First-principles data

With r²SCAN+rVV10, we obtain for α-PbO2-type TiO2 with 2 Zn for Ti and 4 Sb for Ti in 12 formula units (lowest arrangement found, stress-free, space group P1) (remark: not checked against measurements; the α-PbO2-type cell's phonons weren't tested) a smallest lattice constant of 4.588 Å, a second-longest lattice constant of 4.984 Å, a longest lattice parameter of 5.591 Å, a V/f.u. of 31.96 Å^3 and a maximum deviation of the atoms from their ideal crystallographic positions of 0.19 Å.
Calculations on an O atom (of a hydroxyl; neighbours Ga at 1.81 Å (which has 4 O), Zn at 1.98 Å (4 O); H at 0.966 Å; 0.97 Å from the defect) at interstitial H (charge +1; as a hydroxyl; nearest metals Ga at 2.4 Å, Zn at 2.6 Å, Ga at 3.2 Å, In at 3.2 Å and Ga at 3.4 Å) in low-density a-InGaZnO4 (ρ = 4.75 g/cm³) (broadening width 1 eV, energies corrected to reproduce the experimental peak in ZnO) with LAK with a full core hole on r²SCAN geometries (remark: not checked against measurements; a learned potential made the glass; includes a lasting rearrangement of the glass) yield a X-ray absorption cross-section σ at O K-edge peak 1 of 3 of 1.27 Mb, an O K-edge XAS intensity at the top of peak 2 of 3 (as a cross section) of 1.27 Mb and a maximum cross-section of the 3rd of 3 peaks in the O K-edge absorption spectrum of 0.55 Mb.
With DD-RSH-CAM, we obtain for a substitutional rhodium impurity at the germanium site (Rh_Ge) in cristobalite-like GeSe2 (I-42d) (remark: less sure for a partly filled d or f shell) a transition level ε(+/0) measured from the VBM of 0.49 eV, a transition level ε(+/0) measured down from the CBM of 2.37 eV, a transition level ε(0/-) measured from the VBM of 1.10 eV, a transition level ε(0/-) measured down from the CBM of 1.75 eV, a transition level ε(-/3-) measured from the VBM of 2.27 eV and a transition level ε(-/3-) measured down from the CBM of 0.58 eV.
Calculations on a shorted capacitor of tetragonal (P42/nmc) Hf0.5Zr0.5O2 (100) between Ru(0001) electrodes (8 cation planes thick, ordered alloy, clamped to the polar phase's lattice, pseudocubic indices, fourfold axis in the plane along the polar phase's long axis, hcp Ru strained to fit the film, abrupt single-domain model, planes counted from an interface, mean of both sides) with r²SCAN+rVV10 (remark: not checked against measurements; the electrode is strained by up to 5.9%) yield a g(EF) for cation layer 1 of 0.11 per eV per cation, a g(EF) for cation layer 2 of 0.0053 per eV per cation, a g(EF) for cation layer 3 of 0.00044 per eV per cation and a g(EF) for cation layer 4 of 3.7e-05 per eV per cation.
With transition-state theory on r²SCAN+rVV10, we obtain for the etch step (*O)2SiF2 + CF3(g) → (*O)SiF2(CF3) + *O• (CF3• breaking the Si-O back bond, from the Si side) on amorphous SiO2 with 4.1 F per nm² (at a site with one Si that starts bonded to F at 1.56, F at 1.58, O at 1.60 and O at 1.61 Å, whose 1.61 Å bond breaks, 1.45 nm² cell) (remark: this method missed its lab check on barriers; a lower path may exist; one patch of a glass that a learned potential made; one site of one small amorphous model; semilocal DFT tends to lower or remove radicals' barriers; the surface is metastable, as it has a lower form) a log₁₀[k(25 °C)/s⁻¹] for reaction from the adsorbed complex of -35.8, a log₁₀[k(250 °C)/s⁻¹] for reaction from the adsorbed complex of -15.3 and a log₁₀[k(600 °C)/s⁻¹] for reaction from the adsorbed complex of -4.4.
With r²SCAN on r²SCAN+rVV10 geometries, we obtain for a surface Zn atom (bonded to 3 O, and to F of the adsorbate; level with the adsorbate-free surface's top heavy atom) beside the adsorbed product of the step WF6 → WF5* + F* on clean wz-ZnO(10-10) surface (at a coverage of 0.75/nm²) (remark: the product may have lower forms) a ground-state Bader charge of Zn of 1.32 e and a Bader charge on Zn in the core-hole state, including the charge of the hole of 1.90 e.
With ωB97M-V//PBE0-D3(BJ), we obtain for the gas-phase reaction Ag(iPr-amd) + H2O → Ag(OH) + HiPr-amd (iPr-amd: N,N'-diisopropylacetamidinato) (remark: not checked against measurements; the saddle lies below the separated products; the reactants first form a complex; the barrier from the reactants' complex may be much higher) a Gibbs free energy of activation at 500 K and 1 bar (one step, relative to separated reactants) of 20 kJ/mol.
With r²SCAN+rVV10, we obtain for polar orthorhombic ZrO2 (space group 29) with cation-site Zn at 3.12% and compensating O vacancies on 1.56% of the O sublattice (film orientation (111), biaxial strain -2%, one Zr31ZnO63 SQS, switching path: uniform, via Pbcm, oxygen through the cation planes) a transition-state cell volume normalized per cation site of 32.65 Å^3 and a calculated bandgap (at the transition state) of 3.67 eV.
With r2SCAN, we obtain for an H atom (neighbours Zn at 1.68 Å (which has 4 O), Ga at 1.73 Å (3 O); nearest O at 2.42 and 2.50 Å) at an O vacancy holding one H (charge -1; as H on metal; the missing O was bonded to 2 Ga and 1 Zn; nearest metals Ga at 1.5 Å, Ga at 1.5 Å, Zn at 2.1 Å, Zn at 3.5 Å and Zn at 3.6 Å) in a-In–Ga–Zn–O with cation ratio In:Ga:Zn = 1:4:1 (remark: such values missed their lab check, which had only other elements; a learned potential made the glass; metals trap two of the electrons, and in HSE06 such forms are almost never as stable as charge +1) a ²H QCC (C_Q) of 0.058 MHz and an EFG tensor asymmetry of 0.42.
With transition-state theory on r²SCAN+rVV10, we obtain for the reaction Si-Si + HCl → Si-Cl + H-Si of one molecule with one Si-Si bond in amorphous hydrogenated silicon with 10 at.% hydrogen content (simulated as H12Si108) (at one typical 2.29 Å bond, attacked Si bonded to 1 H and 3 Si, leaving Si bonded to 4 Si at 103°, 113° and 123° to the bond) (remark: not checked against measurements; a learned potential made the glass; some cells of the glass have a lower form; may be several orders of magnitude too high; the attacked bond doesn't fully break; no tunnelling or back reaction) a log₁₀ k_eff (effective rate per bond in s⁻¹, equilibrium with 1 bar gas, 25 °C) of -12.1.
With r2SCAN, we obtain for Ga on In's site at the In core of the 90° Shockley partial in InP (F-43m) (Burgers vector 1/6⟨112⟩, line along ⟨110⟩, glide plane (111), core structure: glide set, with the double-period reconstruction, one defect per 16.7 Å of line) a shortest interatomic distance to Ga at the core in charge state 0 of 2.36 Å, a q_Löwdin(Ga) at the dislocation core, defect charge q = 0 of 0.14 e, a core-centre distance of the minimum-energy site, charge 0 of 4.8 Å and an excess Voronoi cell volume in the defect-free core at its preferred segregation site (charge state 0) of -4.1 %.
Calculations on monolayer H-terminated Ge(111) (one H per top Ge atom) after adsorbing 1.6 HCl molecules per nm² (1.25 nm² supercell) with r²SCAN+rVV10 (remark: a rebuilt layer, which a real surface needn't reach) yield a number of cleaved back bonds in the supercell of 1.
With LAK on r²SCAN geometries, we obtain for an O atom (bonded to 4 In at 2.14 to 2.33 Å) in a-In2O3 (quenched structure 5, no defects) (remark: such values missed their lab check; a learned potential made the glass) a ¹⁷O quadrupolar coupling constant C_Q of -1.74 MHz.
Calculations on the gas-phase abstraction Ru(chd)(CO)3 + O → Ru(cyclo[CH2CHCHCHCHCH])(CO)3 + OH (chd: 1,3-cyclohexadiene) with ωB97M-V//ωB97X-D3(BJ) (remark: this method missed its lab check on transition metals' reaction enthalpies) yield a molar reaction enthalpy ΔrH at T = 298 K of -64.7 kJ/mol, a ΔG of reaction at 100 °C and 1 bar of -81.2 kJ/mol, a ΔG of reaction at 200 °C and 1 bar of -85.7 kJ/mol, a ΔG of reaction at 300 °C and 1 bar of -90.3 kJ/mol and a ΔG of reaction at 400 °C and 1 bar of -94.9 kJ/mol.
With LC-ωPBE-D3(BJ)/SMD//B3LYP-D4, we obtain for the aqueous cleavage of the Si-O bond of Si(OH)3-OSi(CH3)3 (a cluster model of a silylated oxide or low-k film) by water (helped by H3PO4) (3 additional explicit water molecules, 1 M etchant, associative mechanism) (remark: this method missed its lab check) a Gibbs free energy of the reactant complex relative to the separated reactants at 25 °C of 19.4 kJ/mol, a Gibbs energy of activation for TS1 measured from the separated reactants (Si-O formation and H transfer, 25 °C) of 75.1 kJ/mol, a ΔG for forming the first intermediate, an adduct, from the separate reactants at 25 °C of 64.4 kJ/mol, a relative Gibbs energy of TS2 (2 H transfers, 25 °C, separated reactants = 0) of 75.5 kJ/mol, a second-intermediate free energy referenced to the free reactants (adduct, 25 °C) of 80.6 kJ/mol and a Gibbs energy ΔG of the post-reactive complex relative to the reactants at infinite separation (25 °C) of 35.0 kJ/mol.
Calculations on CH3CH2OH* → CH3CHOH* + H* on Ru(0001) precovered with 4.9 C2H5/nm² (supercell area of 1.02 nm²) with harmonic transition-state theory on optB88-vdW//rev-vdW-DF2 (remark: the same calculation in rev-vdW-DF2 missed its lab check on clean surfaces' barriers; the layer has a lower arrangement that the search missed; the barrier may be too high, as the path starts above the reactants' lowest state; the search may have missed a lower arrangement of the layer) yield a log10 of the forward rate coefficient in s⁻¹ at 200 °C of 1.9, a log10 of the forward rate coefficient in s⁻¹ at 300 °C of 3.8, a log10 of the forward rate coefficient in s⁻¹ at 400 °C of 5.1, a base-10 logarithm of the per-site reverse rate constant in s⁻¹ at 300 °C and unit coverages of 6.6 and a log10 of the reactive sticking coefficient at 300 °C, neglecting site blocking by the layer of -7.6.